crystal; symmetry; case; theory; result
SnGeO4; Pmn2_1; [001]–[100] shear strain: +3.38%; DFT (PBE); "avg. NN distance rNN 1.956 Å; shortest Sn–neighbor distance in the first coordination shell 2.035 Å; maximum first-shell bond length around tin 2.108 Å"
CuAu-ordered GaAlN2; P-4m2; +3% biaxial strain in the (110) plane, other dimensions held; DFT (PBEsol); "avg. NN distance rNN 1.947 Å; shortest N–neighbor distance in the first coordination shell 1.933 Å; maximum first-shell bond length around nitrogen 1.987 Å"
Ru3Co4Ni; Amm2; cell parameters taken from Fe3Co4Ni; DFT (PBEsol); "avg. NN distance rNN 2.415 Å; average Ru-site bond length (12 nearest neighbors) 2.480 Å"
WMoN2; Pmm2; (010) in-plane biaxial strain of +1%, no out-of-plane cell relaxation; DFT-LDA; "avg. NN distance rNN 2.160 Å; shortest N–neighbor distance in the first coordination shell 2.147 Å; maximum first-shell bond length around nitrogen 2.210 Å"
PtRu2GaAl2; Cmmm; on the lattice of PtNi2GaAl2; DFT (PBE); "avg. NN distance rNN 2.539 Å; average Ru-site bond length (14 nearest neighbors) 2.747 Å"
PtPdS4; -; ultrathin sheet, isotropic in-plane strain of +1.5%; DFT (PBEsol); "avg. NN distance rNN 2.380 Å; vertical distance between the top and bottom atoms 2.387 Å; shortest Pt–neighbor distance in the first coordination shell 2.378 Å; maximum first-shell bond length around platinum 2.381 Å"
In2GaAlO6; Cm; [001]–[010] shear strain: +4.5%; DFT (PBEsol); "avg. NN distance rNN 1.915 Å; shortest Ga–neighbor distance in the first coordination shell 1.927 Å; maximum first-shell bond length around gallium 2.166 Å"
Hf4Zr3Mn; Pmm2; [001]–[010] shear strain: +2.25%; DFT (PBE); "avg. NN distance rNN 3.007 Å; shortest Hf–neighbor distance in the first coordination shell 2.920 Å; maximum first-shell bond length around hafnium 3.246 Å"
In4GaP3Sb2; R3m; (11-20) in-plane biaxial strain of -4.5%, no out-of-plane cell relaxation; DFT (PBEsol); "avg. NN distance rNN 2.494 Å; shortest In–neighbor distance in the first coordination shell 2.457 Å; maximum first-shell bond length around indium 2.706 Å"
VTaO4; I-4m2; (110) in-plane biaxial strain of -3%, no out-of-plane cell relaxation; DFT (PBEsol); "avg. NN distance rNN 1.937 Å; shortest V–neighbor distance in the first coordination shell 1.938 Å; maximum first-shell bond length around vanadium 2.015 Å"
Si2GeSn; P3m1; +3% uniaxial strain along [11-20], other dimensions held; DFT-LDA; "avg. NN distance rNN 2.440 Å; shortest Ge–neighbor distance in the first coordination shell 2.382 Å; maximum first-shell bond length around germanium 2.647 Å"
Ga2Se2Te; R-3m; cell parameters taken from Sb2Se2Te; rev-vdW-DF2; "avg. NN distance rNN 2.744 Å; average Ga-site bond length (6 nearest neighbors) 2.875 Å"
cubic cadmium(II) sulfide; F-43m; uniaxial [111] strain of +1.5%, laterally clamped; DFT (PBE); "avg. NN distance rNN 2.573 Å; shortest Cd–neighbor distance in the first coordination shell 2.573 Å; maximum first-shell bond length around cadmium 2.580 Å"
InS; -; sheet, +0.75% biaxial strain in its plane; DFT (PBEsol); "avg. NN distance rNN 2.524 Å; vertical distance between the top and bottom atoms 5.125 Å; shortest In–neighbor distance in the first coordination shell 2.524 Å; maximum first-shell bond length around indium 2.779 Å"
Sc2Se2Te; -; ultrathin sheet; DFT (PBE); "avg. NN distance rNN 2.751 Å; vertical distance between the top and bottom atoms 6.468 Å; lattice parameter a 3.946 Å; average Sc-site bond length (6 nearest neighbors) 2.798 Å"
Pb2P2S7; C2; uniaxial [001] strain of +1%, laterally clamped; DFT (PBEsol); "avg. NN distance rNN 2.186 Å; shortest P–neighbor distance in the first coordination shell 1.996 Å; maximum first-shell bond length around phosphorus 2.155 Å"
ReSeTe; -; sheet; DFT (PBE); "avg. NN distance rNN 2.591 Å; vertical distance between the top and bottom atoms 3.197 Å; lattice parameter a 3.583 Å; average Re-site bond length (6 nearest neighbors) 2.616 Å"
vanadium(IV) oxide; Pbca; cell parameters taken from TiO2; DFT (PBEsol); "avg. NN distance rNN 1.855 Å; average V-site bond length (6 nearest neighbors) 1.955 Å"
PbZn3Se2Te2; Pm; cell parameters taken from HgZn3Se2Te2; r2SCAN meta-GGA; "avg. NN distance rNN 2.538 Å; average Pb-site bond length (4 nearest neighbors) 2.985 Å"
indium orthoniobate; Pnna; cell parameters taken from BiNbO4; DFT (PBE); "avg. NN distance rNN 1.941 Å; average In-site bond length (4 nearest neighbors) 2.129 Å"
ZrSnHf2Si2O12; C2; uniaxial [010] strain of -3%, laterally clamped; DFT-LDA; "avg. NN distance rNN 1.745 Å; shortest Sn–neighbor distance in the first coordination shell 1.908 Å; maximum first-shell bond length around tin 1.912 Å"
SnAl2; P-3m1; on the lattice of GaAl2; DFT (PBE); "avg. NN distance rNN 2.760 Å; average Sn-site bond length (12 nearest neighbors) 2.944 Å"
InNbC2; P6_3mc; (0001) in-plane biaxial strain of -4.5%, no out-of-plane cell relaxation; DFT (PBEsol); "avg. NN distance rNN 2.000 Å; shortest In–neighbor distance in the first coordination shell 2.117 Å; maximum first-shell bond length around indium 2.202 Å"
SrMnO3; I4/mcm; on the lattice of CaMnO3; DFT (PBEsol); "avg. NN distance rNN 1.988 Å; average Sr-site bond length (8 nearest neighbors) 2.569 Å"